Calculated properties

Calculations on Na2Ti6O13 in No. 12 (at the r2SCAN geometry) with evGW0 yield a calculated bandgap energy of 5.17 eV. As measured, Na2Ti6O13 (C2/m) has a band gap of 3.5 eV (powder).
Calculations on HgCd2O3 in No. 166 with GW (G0W0@r²SCAN) yield a calculated bandgap energy of 1.41 eV.
Calculations on Cu4SnP10 in No. 160 with GW (G0W0@r²SCAN) yield a calculated bandgap energy of 0.98 eV.
With HSE, we obtain for Li3CdF6 in No. 146 a calculated bandgap energy of 0.33 eV.
Calculations on BiCuOTe in P4/nmm with GW (G0W0@HSE06) yield a calculated bandgap energy of 0.56 eV. Experimentally, it has a band gap of 0.4 eV (approximate value).
Calculations on L21 Ru2TiGe with GW (G0W0@HSE06) yield a calculated bandgap energy of 0.33 eV.
Calculations on chalcopyrite AgInTe2 (lattice parameters and atomic positions from r2SCAN+rVV10) with evGW0 yield a calculated bandgap energy of 1.20 eV. In the lab, it shows a band gap of 0.95 eV (chalcopyrite).
Calculations on γ-CuBr in No. 216 (at the r2SCAN geometry) with G0W0@r²SCAN yield a calculated bandgap energy of 2.45 eV. Measurements on it find a band gap of 3.0 eV.
With HSE, we obtain for Ce2O2BrCl in P4mm a calculated bandgap energy of 3.28 eV.
With GW (G0W0@r²SCAN), we obtain for Ag2CdO4 in No. 88 a calculated bandgap energy of 1.72 eV.
With HSE, we obtain for Cs2LiMn(CN)6 in No. 12 a calculated bandgap energy of 2.41 eV.
Calculations on CaCuScSe3 in No. 11 with GW (G0W0@r²SCAN) yield a calculated bandgap energy of 1.59 eV.